[HSE12s] Ca₅Ge₃ in I4/mcm (remark: doubtful: the average over energy may be far from the value at the Fermi level itself, and can even change the other way): DOS near EF (about ±0.4 eV) = 0.415 states/eV per atom
[r2SCAN] InGa₃As₂Sb₂ in Cmm2: heat of formation = -0.29 eV per atom
[HSEsol] Mg₂SiO₄ in P3̄m1, point defect Pt_Mg (site 2 of 2), 6.25% Pt: calculated largest gap near EF = 3.048 eV, calculated occupied-unoccupied gap = 3.048 eV, M_tot per cell = 2 Bohr magnetons, largest single-site spin moment (m_max) = 1.330 Bohr magnetons; vs observed: undoped Mg2SiO4 (forsterite, Pnma): band gap 8.8 eV (298 K, approximate value)
[AM05] L12 PdCu₃ in Pm3̄m, point defect Sb_Pd, 1 in 8: DOS near EF (about ±0.4 eV) = 0.308 states/eV per atom